DFT results

TaNb6VC4 (space group P3m1) was studied in PET-OMAD-S (machine-learned potential), where its isotropic shear modulus μ (Hill approximation) equals 62.28 GPa, its VRH Young's modulus equals 168.9 GPa, its elastic stiffness coefficient c11 equals 377.4 GPa, its elastic stiffness coefficient c12 equals 93.52 GPa, its elastic stiffness coefficient c13 equals 120.1 GPa and its elastic stiffness coefficient c33 equals 335.7 GPa.